[DFT (r2SCAN)] orthorhombic dimolybdenum carbide in Pbcn, no. 60, (001) cleavage, isotypic with ζ-Fe2N, cell setting with a < c < b (remark: this method missed its lab check; leaves out plastic flow and lattice trapping): lowest mode-I Griffith critical stress intensity K_G among all crack-front directions = 1.68 MPa m^0.5, Griffith K_Ic for the toughest crack-front direction = 1.70 MPa m^0.5
[DFT (r2SCAN)] CdTe in F-43m, cleavage on the (100) plane (remark: this method missed its lab check; the clean faces are a reconstruction, which may need heat to form; may depend on the slab's thickness; leaves out plastic flow and lattice trapping): lowest mode-I Griffith critical stress intensity K_G among all crack-front directions = 0.167 MPa m^0.5, Griffith K_Ic for the toughest crack-front direction = 0.174 MPa m^0.5